Computed values

Crystal & Symmetry & Functional & Remark & ΔE$_f$ [eV atom⁻¹] & measured \\
\hline
tungsten ditelluride & P$\bar{6}$m2 & HSE06 & doubtful: it includes the strain energy of another functional's geometry & -0.12 & WTe2 (Pmn21): formation enthalpy -38 kJ/mol (single crystal, 298.15 K, fluorine combustion calorimetry) \\
CsRbK$_2$I$_4$ & P2/m & r2SCAN+rVV10 & - & -1.90 & - \\
SrAuAs & P6$_3$/mmc & r2SCAN-L & - & -0.98 & - \\
Ti$_2$Sn$_2$TeS$_3$Se$_4$ & P1 & r²SCAN & - & -0.71 & - \\
Be$_2$Zn$_4$Se$_4$STe & P1 & AM05 & doubtful: it includes the strain energy of another functional's geometry & -0.61 & - \\
LaSc$_2$F$_3$At$_6$ & Cm & PET-MAD-S 1.6+D3(BJ) (machine-learned potential) & - & -2.26 & - \\
HgP2 & Pna21 & GGA-PBEsol & - & -0.01 & - \\
chalcopyrite AgGaS2 & I-42d & rVV10 & doubtful: it includes the strain energy of another functional's geometry & -0.60 & formation enthalpy -302.8 kJ/mol (298 K, EMF) \\